[r2SCAN meta-GGA] YZr2Zn6 (P6/mmm, No. 191): number of electrons in occupied 4d states per Y atom = 2.7, occupied Y 4d band center relative to the Fermi level = -2.07 eV, number of electrons in occupied 4d states per Zr atom = 3.6, occupied Zr 4d band center relative to the Fermi level = -1.58 eV, number of electrons in occupied 3d states per Zn atom = 9.9, occupied Zn 3d band center relative to the Fermi level = -7.21 eV
[r2SCAN meta-GGA] Mn4NiIrAl2 (P-4m2, No. 115): number of electrons in occupied 3p states per Al atom = 2.8, occupied Al 3p band center relative to the Fermi level = -3.79 eV
[r2SCAN+rVV10] C16H14N2O3 (P-1, No. 2): number of electrons in occupied 2p states per N atom = 3.6, occupied N 2p band centre relative to the VBM = -4.87 eV
[r2SCAN meta-GGA] ordered YGa0.5Al1.5 (Pmm2, No. 25): number of electrons in occupied 4d states per Y atom = 2.3, occupied Y 4d band center relative to the Fermi level = -2.10 eV, number of electrons in occupied 4s states per Ga atom = 1.0, occupied Ga 4s band center relative to the Fermi level = -7.21 eV, number of electrons in occupied 4p states per Ga atom = 2.3, occupied Ga 4p band center relative to the Fermi level = -2.89 eV
[r2SCAN+rVV10] C15H20BrNO3 (P2_1, No. 4): number of electrons in occupied 2p states per C atom = 2.8, occupied C 2p band centre relative to the VBM = -4.63 eV, number of electrons in occupied 1s states per H atom = 0.7, occupied H 1s band centre relative to the VBM = -5.01 eV, number of electrons in occupied 2p states per O atom = 4.5, occupied O 2p band centre relative to the VBM = -3.72 eV
[r2SCAN meta-GGA] CaGa4 (C2/m, No. 12): number of electrons in occupied 4s states per Ga atom = 1.1, occupied Ga 4s band center relative to the Fermi level = -6.97 eV, number of electrons in occupied 4p states per Ga atom = 2.3, occupied Ga 4p band center relative to the Fermi level = -3.84 eV
[r2SCAN meta-GGA] Ba3Lu2OsO9 (P-3m1, No. 164): number of electrons in occupied 5d states per Os atom = 5.0, occupied Os 5d band center relative to the Fermi level = -5.32 eV, number of electrons in occupied 2p states per O atom = 5.0, occupied O 2p band center relative to the Fermi level = -3.00 eV
[r2SCAN meta-GGA] Mg2PtAg (P4/mmm, No. 123): number of electrons in occupied 5d states per Pt atom = 9.4, occupied Pt 5d band center relative to the Fermi level = -3.46 eV, number of electrons in occupied 4d states per Ag atom = 9.9, occupied Ag 4d band center relative to the Fermi level = -5.36 eV